Calculated properties

F_i in a supercell of m-ZrO<sub>2</sub>(010) between TiN(001) electrode slabs with an added 5.5 O per nm², sheet concentration of 9.2×10¹³ cm⁻² in monoclinic-phase ZrO<sub>2</sub>, located 10.8 Å from the electrode's outer atomic plane at interface 1
functional: DFT (r2SCAN)
remark: one site in one model; only one void was searched; not checked against measurements
E<sub>f</sub>(E<sub>F</sub>,electrode) relative to molecular F<sub>2</sub>: -2.33 eV

Ta(HN(CH3)2)(N(CH3)2)2(NH) adsorbed on N-terminated ε-TaN(10-11)
functional: r²SCAN+rVV10//rev-vdW-DF2
remark: the same calculation in rev-vdW-DF2 missed its lab check
E<sub>f</sub> (vs. Ta(s), CH<sub>4</sub>(g), NH<sub>3</sub>(g), H<sub>2</sub>(g)): 0.30 eV